Calculated properties

formula & case & functional & remark & ΔΔE_TS (covered − clean, each vs. gas phase) [eV] \\
\hline
surface Mo–N(CH$_{3}$)$_{2}$ bond scission, Mo(N(CH$_{3}$)$_{2}$)4* → Mo(N(CH$_{3}$)$_{2}$)3* + N(CH$_{3}$)$_{2}$*, on Mo(110) with 11.4 preadsorbed Si per nm² & 1.75 nm² cell & RPBE//rev-vdW-DF2 & the surface itself rearranges; DFT didn't follow the whole path; it binds differently on the clean surface & 1.54 \\
reaction Ir(EtCp)(chd)* → Ir(cyclo[C(CHCH3)CHCHCHCH])(chd)* + H* on Ir(111) precovered with 5.6 NH per nm² & 1.61 nm² cell, chd: 1,3-cyclohexadiene & r2SCAN+rVV10//rev-vdW-DF2 & the same calculation in rev-vdW-DF2 missed its lab check on clean surfaces' barriers; the barrier may be too high, as the path starts above the reactants' lowest state; counts from the reactant's rearranged layer; the top may be too high, as its layer is in a higher form than the reactant's; the search may have missed a lower arrangement of the layer; it binds differently on the clean surface & 1.35 \\
reaction Ru(EtCp)2* → Ru(cyclo[C(CH2CH3)CCHCHCH])(EtCp)* + H* on Ru(10-15) precovered with 5.9 CO per nm² & 1.69 nm² cell & rev-vdW-DF2 & this method missed its lab check on clean surfaces' barriers; the barrier may be too low, as DFT didn't follow the whole path & -0.24 \\